DFT results

crystal; symmetry; method; remark; result
AgBSiO4; I-4; DFT-r2SCAN; doubtful; hole effective mass (harmonic mean over directions) 3.599 m0
LiLu2O3H; Immm; DFT-PBEsol; -; "hole effective mass (harmonic mean over directions) 0.742 m0; Hill shear modulus 113.0 GPa; Young's modulus E in the Hill approximation 275.6 GPa; Voigt-Reuss-Hill Poisson ratio ν_VRH 0.220; aggregate compressional wave velocity VP 5.601 km/s"
Ca2Li2SeTeF2; P4mm; vdW-DF; -; hole effective mass (harmonic mean over directions) 0.660 m0
KNa5O2S; Cm; DFT-r2SCAN; doubtful; hole effective mass (harmonic mean over directions) 6.556 m0
HfAuAl; F-43m; HLE17; -; hole effective mass (harmonic mean over directions) 0.211 m0
Sr2Ca2I3Br5; Cm; r²SCAN+D3(BJ); -; "hole effective mass (harmonic mean over directions) 1.014 m0; highest Γ-point phonon frequency of the simulation cell 210.7 1/cm; enthalpy of mixing ΔH_mix from the P2/m end members SrCaI4 and SrCaBr4 3.249 meV atom⁻¹"
SrZnB2O5; C2; optB88-vdW; doubtful; hole effective mass (harmonic mean over directions) 2.376 m0
NaSbS2; R3m; DFT-PBEsol; -; "hole effective mass (harmonic mean over directions) 0.752 m0; Hill shear modulus 20.95 GPa; Young's modulus E in the Hill approximation 54.53 GPa; C11 89.26 GPa; C12 30.95 GPa"
AgZnSH; R-3m; DFT-r2SCAN; -; hole effective mass (harmonic mean over directions) 0.554 m0
CuSc4AlTe8; P-42m; DFT-PBEsol; -; hole effective mass (harmonic mean over directions) 0.871 m0
Li2YScS4; P2/m; DFT-PBEsol; -; "hole effective mass (harmonic mean over directions) 0.703 m0; Hill shear modulus 35.86 GPa; Young's modulus E in the Hill approximation 88.54 GPa; highest Γ-point phonon frequency of the simulation cell 337.7 1/cm; Voigt-Reuss-Hill Poisson ratio ν_VRH 0.234; aggregate compressional wave velocity VP 5.773 km/s"
Ga4AlAs5; I-4; DFT-PBEsol; -; "hole effective mass (harmonic mean over directions) 0.106 m0; Hill shear modulus 42.38 GPa; Young's modulus E in the Hill approximation 105.8 GPa; Voigt-Reuss-Hill Poisson ratio ν_VRH 0.248; Vickers hardness HV from an empirical formula 6.399 GPa"
BaSrLaTaO6; R3; DFT-PBEsol; -; "hole effective mass (harmonic mean over directions) 1.956 m0; Hill shear modulus 50.02 GPa; Young's modulus E in the Hill approximation 132.6 GPa; highest Γ-point phonon frequency of the simulation cell 765.5 1/cm; enthalpy of mixing ΔH_mix from the R-3 end members Ba2LaTaO6 and Sr2LaTaO6 3.902 meV atom⁻¹; Voigt-Reuss-Hill Poisson ratio ν_VRH 0.326"
K2CdCl2Br2; I4/mmm; DFT-HSE06; doubtful; hole effective mass (harmonic mean over directions) 1.667 m0
Na2LiO3; Cm; r²SCAN+D3(BJ); doubtful; hole effective mass (harmonic mean over directions) 7.518 m0
Ba2CdGa2O6; C2/m; HISS; doubtful; hole effective mass (harmonic mean over directions) 1.196 m0
ScSbO3; R3m; HLE17; -; hole effective mass (harmonic mean over directions) 2.086 m0
RaAl2Br6; R3; MS1; doubtful; hole effective mass (harmonic mean over directions) 2.178 m0
Ga3BP3Bi; Amm2; rev-vdW-DF2; -; hole effective mass (harmonic mean over directions) 0.118 m0
Sr3ZnN2O; P4/mmm; WC; -; hole effective mass (harmonic mean over directions) 0.649 m0
Sr3Sc2O6; I4/mmm; MS-B86bl; -; hole effective mass (harmonic mean over directions) 1.286 m0
Na2PdH6; Fm-3m; DFT-r2SCAN; -; hole effective mass (harmonic mean over directions) 1.004 m0
In5Br3I2; C2/m; DFT (LDA); -; hole effective mass (harmonic mean over directions) 0.240 m0
YGaAl2N4; Cm; vdW-DF-C09; -; hole effective mass (harmonic mean over directions) 1.696 m0